Computed values

r2SCAN+rVV10 gives Cs2SnNb6Cl18 (R-3) an energy above hull of 0.0 meV/atom, a cohesive energy of 4.29 eV/atom, a density of 3.93 g/cm³ and a formation energy with spin-orbit coupling of -1.722 eV/atom.

r2SCAN gives ZnAuF6 (P2_1/c) a largest spin moment within a sphere of 0.41 μB and a best other order less best altermagnet of -3.2 meV per magnetic atom.

r2SCAN predicts that RhInSn3 (C2/m) has an elastic constant (C46) of 0.7 GPa.

r2SCAN gives LiBaNb2O6F (I-4m2) an electron density of states mass of 1.8 m_e, an effective density of conduction states at 300 K of 6e+19 per cm³, a distance to the next conduction band of 0.01 eV, a hole mass of 1.6 m_e, a hole density of states mass of 3.7 m_e and an effective density of valence states at 300 K of 1.8e+20 per cm³.